First-principles data

Compound, System, Theory, Remark, ¹⁷O QCC (C_Q) [MHz]
amorphous oxide of In and Ga in the atomic ratio 1:5, "O atom (bonded to 3 Ga; 2.51 Å from the defect) at an O vacancy holding one H (charge -1; as H on metal; the missing O was bonded to 1 In and 2 Ga; nearest metals Ga at 1.6 Å, In at 1.7 Å, Ga at 2.2 Å, Ga at 3.3 Å and In at 3.4 Å)", LAK on r2SCAN geometries, "such values missed their lab check; a learned potential made the glass; metals trap two of the electrons, and in HSE06 such forms are almost never as stable as charge +1; includes a lasting rearrangement of the glass", 3.95
amorphous oxide of Ga and Zn in the atomic ratio 5:1, "O atom (bonded to 3 Ga; 2.95 Å from the defect) at an O vacancy holding one H (charge +1; as H on metal; the missing O was bonded to 2 Ga and 1 Zn; nearest metals Ga at 1.7 Å, Zn at 2.0 Å, Ga at 2.5 Å, Ga at 2.8 Å and Ga at 3.2 Å)", LAK on r2SCAN geometries, such values missed their lab check; a learned potential made the glass, 4.98